Computed values

| Compound | Space group | Theory | Result |
|---|---|---|---|
| AgCdAlTe<sub>3</sub> | Cm, #8 | at 0 K, r2SCAN | maximum r<sub>ij</sub>^S 7.81 pm/V; highest ratio of constant-strain n³r to relative permittivity along the field 16.40 pm/V; maximum clamped electro-optic figure of merit n³r 168.05 pm/V |
| CaFe2O4-type BaLa<sub>2</sub>O<sub>4</sub>(001) surface | - | r2SCAN meta-GGA | E<sub>vac</sub> − E<sub>VBM</sub> 4.54 eV |